Computed values

| Compound | Symmetry | Theory | Average distance from Nb to its 12 nearest neighbors [Å] | Average distance from Zr to its 12 nearest neighbors [Å] |
|---|---|---|---|---|
| monoclinic ZrNbIr₁₀ | C2/m, monoclinic | r²SCAN | 2.755 | 2.778 |